9R Li in R-3m; r2SCAN, with independent particles; film's extinction coefficient k at 193 nm: 0.65; film's refractive index n at 193 nm: 0.36
Y3MoO7 in C2221; r2SCAN+U with the gap of HSE06, with independent particles; film's extinction coefficient k at 193 nm: 0.40; film's refractive index n at 193 nm: 2.35
double perovskite NaLa<sub>2</sub>IrO<sub>6</sub>; r2SCAN with the gap of HSE06, with independent particles; film's extinction coefficient k at 193 nm: 0.26; film's refractive index n at 193 nm: 2.54
weberite-type Ba<sub>2</sub>U<sub>2</sub>O<sub>7</sub>; r2SCAN with the gap of HSE06, with independent particles; film's extinction coefficient k at 193 nm: 0.51; film's refractive index n at 193 nm: 2.65
LaPd<sub>2</sub>Si in Pnma; r2SCAN, with independent particles; film's extinction coefficient k at 193 nm: 1.95; film's refractive index n at 193 nm: 1.60; thickness for an optical density of 3 at 193 nm: 56 nm
Sr<sub>3</sub>CaIr<sub>2</sub>O<sub>9</sub> in P-3m1; r2SCAN, with independent particles; film's extinction coefficient k at 193 nm: 0.65; film's refractive index n at 193 nm: 2.34
Ti7Sn3H2 in Cmmm; r2SCAN, with independent particles; film's extinction coefficient k at 193 nm: 2.19; film's refractive index n at 193 nm: 1.84
NiAuGa<sub>4</sub> in P4/mmm; r2SCAN, with independent particles; film's extinction coefficient k at 193 nm: 1.96; film's refractive index n at 193 nm: 1.04; thickness for an optical density of 3 at 193 nm: 57 nm
Na<sub>2</sub>AsTe<sub>3</sub> in P2<sub>1</sub>/c; r2SCAN+rVV10 with the gap of HSE06, with independent particles; film's extinction coefficient k at 193 nm: 1.72; film's refractive index n at 193 nm: 1.62
YCu<sub>6</sub>O<sub>8</sub>Cl in Fm-3m; r2SCAN, with independent particles; film's extinction coefficient k at 193 nm: 0.75; film's refractive index n at 193 nm: 1.88